Simulation summary

| compound | space group | system | theory | remark | mean electron mass [electron masses] | observed |
|---|---|---|---|---|---|---|
| ZB indium phosphide | - | +4.5% shear deformation between [001] and [110] | GLLB-SC | - | 0.08 | unstrained InP (F-43m): electron mass 0.077 m_e (at Γ) |
| Cs4Ag2PBi | Amm2 | - | r2SCAN+rVV10 | - | 0.42 | - |
| Pb2H2Cl4 | #14 | - | rVV10 | - | 0.64 | - |
| Cs2CuAuI6 | #139 | - | TASK | - | 0.54 | - |
| Rb4In4As3P | P1 | - | r2SCAN meta-GGA | - | 0.22 | - |
| LiLa2TaO6 | #14 | under 6 GPa | vdW-DF-C09 | - | 1.92 | - |
| zirconium titanate (ZrTiO4) | #47 | +2.4% [010] uniaxial strain | DFT-LDA | doubtful | 0.96 | - |
| CsZnAlP2 | #12 | - | r2SCAN meta-GGA | - | 0.37 | - |
| Cs2BaTe2 | #72 | fixed Cs2PbTe2 cell | DFT (PBEsol) | - | 1.35 | - |
| Sr2MoCdO6 | #225 | - | r2SCAN meta-GGA | - | 2.10 | - |
| MgWN2 | #194 | +2% (0001) biaxial strain | HSE06 hybrid DFT | doubtful: two programs disagree under PBEsol | 0.39 | - |
| Rb2CdGeSe4 | #82 | +3% shear deformation between [100] and [001] | r2SCAN meta-GGA | - | 0.33 | - |